Calculations on Mo2 O10 Ti1 V1 (P4, no. 75) with HSE06 yield a calculated gap between filled and empty levels of 2.647 eV and a largest spin moment on one atom of 1.006 μB. Calculations on Cd4As3P5 (P1) with HSE06 yield a density of 4.596 g/cm³, a mean distance to the nearest neighbour of 2.359 Å, a lattice constant a of 5.350 Å, a lattice constant b of 5.540 Å, a lattice constant c of 10.11 Å and a mean distance from P to its 2 nearest neighbours of 2.259 Å. Calculations on the (10-10) surface plane of Au2 La3 Mg3 Pd1 (P-62m, no. 189) (20.1 Å film) with r²SCAN yield a surface energy of 1.1 J/m2. With GGA-PBEsol, we obtain for Pd4Au4Ag (I4/mmm) a volume of 16 Å³/atom. Calculations on Hf1 Mn4 Ti6 Zr1 (I4/mmm, no. 139) with HISS yield a volume of 15 Å³/atom. With r2SCAN+rVV10, we obtain for the S_O defect (next to 1 V) in Ca1 O5 V2 (Pmmn, no. 59) (1 in 20) (remark: not the ground state) a substitution energy of 3.2 eV. With HSE06, we obtain for the Mg_Ca defect in calcium tetraborate (CaB4O7) (Pmn21, no. 31) (1 in 4) a calculated widest gap near the Fermi level of 7.148 eV and a calculated gap between filled and empty levels of 7.148 eV. Calculations on Ge2 Ta1 Zr2 (P4/mbm, no. 127) with optB88-vdW yield a volume of 19 Å³/atom. Calculations on Au2 Ge1 O3 (Cc, no. 9) with GGA-PBEsol yield a volume of 15 Å³/atom. With MS-PBEl, we obtain for the (11-20) surface of LaAuAs (P3m1) (6.6 Å film) (remark: doubtful: it includes the strain energy of another functional's geometry) a surface energy of 0.8 J/m2. With HSE06, we obtain for KNaGe2As2 (P3m1) a volume of 25 Å³/atom. Calculations on Nb4TaIr11 (Amm2) (close pair) with r2SCAN+SOC yield a density of states within about 0.4 eV of the Fermi level of 0.498 states/eV per atom. Calculations on Cl4 F2 Rb2 V1 (C2/m, no. 12) with GGA-PBEsol yield a bulk modulus of 11 GPa. Calculations on the V_Mg (q = 0) defect (site 2 of 3) in Au4 Ge1 Mg5 (P4/mmm, no. 123) (40-atom cell) with r2SCAN+SOC yield a density of states within about 0.4 eV of the Fermi level of 0.270 states/eV per atom. With HLE16, we obtain for Al3 C6 Ga5 (Pm, no. 6) an electron effective mass of 0.26 m_e. With PET-MAD-S 1.6 (machine-learned potential), we obtain for As2 La2 Rh1 (P63/mmc, no. 194) an elastic constant C44 of 39.69 GPa, a Poisson's ratio (Hill average) of 0.362, a longitudinal speed of sound in a polycrystal of 3.889 km/s, a transverse speed of sound in a polycrystal of 1.807 km/s and an elastic Debye temperature of 208.7 K.